DFT results

With PET-OMat-S (machine-learned potential), we obtain for a (10-10)-oriented surface of GaTi$_{2}$N (P6$_{3}$/mmc) (5.2 Å film) a surface energy of 2.11 J/m2.
Calculations on a film, in (110) orientation, of Zn$_{2}$PdNb (about 8 Å thick (on the ordered crystal's own axes)) with r²SCAN yield a work function of 4.40 eV.
Calculations on a (11-20)-oriented surface of AuYSi (P-6m2) (8.5 Å film) with HSE yield a calculated band gap of 0.00 eV.
With r²SCAN, we obtain for a Se-for-I substitution (SeI) in KICl$_{2}$ (R-3m) (1 in 7) a net spin moment of the cell of 1 μB and a largest spin moment on one atom of 0.532 μB.
Calculations on Fe5B2Ge (I4/mcm) with r²SCAN yield a formation energy of -0.16 eV/atom.
Calculations on a 2D form of VPO$_{5}$ (P4/nmm) (1 layer) with TASK yield an electron affinity of 5.75 eV.
Calculations on the (11-20) surface of KZnSb (P-6m2) (9.0 Å film) with LDA yield an electron affinity of 2.98 eV.
Calculations on CdYCsBr$_{6}$ (P312) with r2SCAN+SOC yield an electron effective mass of 0.72 m_e.
With GGA-PBEsol, we obtain for the neutral Hf vacancy (VHf) in InCuPtHf (F-43m) (32-atom cell) a density of states within about 0.4 eV of the Fermi level of 0.430 states/eV per atom.
With WC, we obtain for a Co-for-Pt substitution (CoPt) (site 1 of 3) in Pt$_{4}$Zr$_{3}$ (R-3) (1 in 16) a density of states within about 0.4 eV of the Fermi level of 0.681 states/eV per atom.
With r²SCAN, we obtain for a Sr-for-Y substitution (SrY) in fergusonite TaYO$_{4}$ (C2/c) (1 in 4) a lattice constant a of 7.102 Å, a lattice constant b of 11.05 Å, a lattice constant c of 5.094 Å, a mean distance from the doped site to its 8 nearest neighbours of 2.503 Å and a change in volume per atom of 3.214 %.
Calculations on neutral interstitial F (F$_\text{i}$) in CdSbO$_{3}$ (R3) (30-atom cell, from the pure elements) with r2SCAN+rVV10 (remark: doubtful: it includes the strain energy of another functional's geometry) yield a formation energy of -2.51 eV.
Calculations on a Se-for-As substitution (SeAs) in Sr$_{3}$As$_{2}$ (C2/m) (1 in 14) with GGA-PBEsol (remark: doubtful: the moment doesn't fit the electron count, so bands are partly filled on this k-mesh) yield a net spin moment of the cell of 0.750 μB and a largest spin moment on one atom of 0.012 μB.
With PET-OMat-S (machine-learned potential), we obtain for the (100) surface of BaCa3Pd (I4mm) (8.6 Å film) a surface energy of 0.38 J/m2.
Calculations on MnBeSe2 (P-4m2) with GGA-PBEsol (remark: doubtful: the gap is so narrow that the bands may be crossed or inverted) yield a calculated band gap of 0.09 eV.
With HISS, we obtain for Sc$_{3}$Si$_{5}$ (P31m) a density of states within about 0.4 eV of the Fermi level of 0.300 states/eV per atom.
Calculations on Ti substituting for Mo in ZrNbMoN3 (P-3m1) (1 in 8) with HSE yield a substitution energy of -3.98 eV.
With LDA, we obtain for the neutral Ag vacancy (VAg) in AgRb$_{5}$Sb$_{2}$ (R-3m) (32-atom cell) a net spin moment of the cell of 0.961 μB and a largest spin moment on one atom of 0.119 μB.
With HISS, we obtain for a neutral Pt-on-Zr antisite (4-fold site) in Zr6PtGe2 (P31m) (27-atom cell) a density of states within about 0.4 eV of the Fermi level of 0.608 states/eV per atom.
With HSE, we obtain for a film, in (100) orientation, of PdSc$_{2}$Si$_{2}$ (about 13 Å thick (on the ordered crystal's own axes), with Mg for the outermost Sc) a work function of 4.14 eV.
Calculations on neutral P on the As site (PAs) in Al$_{6}$NP$_{4}$As (Pm) (48-atom cell, from the pure elements) with LDA (remark: doubtful: it includes the strain energy of another functional's geometry) yield a formation energy of -0.36 eV.
With HISS, we obtain for the (100) surface of Mg2ZnN2 (I4/mmm) (4.7 Å film) a work function of 3.86 eV.
Calculations on a (010)-oriented surface of CdPb$_{3}$SSe$_{3}$ (Cm) (6.3 Å film) with HSE yield a calculated smallest direct gap of 1.128 eV.
Calculations on a Sc-for-Pd substitution (ScPd) (4-fold site) in Pd$_{2}$Si (P31m) (1 in 18) with r²SCAN yield a lattice constant a of 6.652 Å, a lattice constant c of 3.376 Å, a mean distance from the doped site to its 4 nearest neighbours of 2.704 Å and a change in volume per atom of 1.871 %.